trigonal ScGaS3(10-10) surface in P31c, trigonal by r²SCAN+rVV10 → valence band maximum below the vacuum level 6.0 eV